DFT results

With r2SCAN, we obtain for interstitial O in amorphous InGaZnO4 of low density (5.24 g/cm³) (at a site where it rests at charge 0 as a peroxide ion, with O bonded to Zn at 2.11 Å, In at 2.21 Å, and O bonded to Ga at 1.90 Å, In at 2.25 Å) (remark: a learned potential made the glass; not checked against measurements, and a related check on crystals missed; a single hole may be bound too weakly; one site in one model) an effective correlation energy U of -0.13 eV.
Calculations on C on Si's site near the interface of nitrided SiO2 on 4H-SiC(11-20) (2.3 Å into the 4H-SiC from interface 2, at a site bonded to 3 C + 1 N) with HSE06 (remark: one site in one model; this method missed its lab check) yield a U_eff (q = 0) of 3.63 eV and a U_eff (q = -1) of 0.05 eV.
With HISS, we obtain for amorphous indium gallium oxide (In:Ga = 1:1) with self-trapped holes forming a peroxide defect of charge +2 (in a few-Å radius around an O site at the VB edge, original nearest neighbors Ga 1.85 Å, In 2.02 Å, In 2.22 Å) (remark: a learned potential made the glass; not checked against measurements, and a related check on crystals missed; a single hole may be bound too weakly; one site in one model) an effective correlation energy U of -1.60 eV.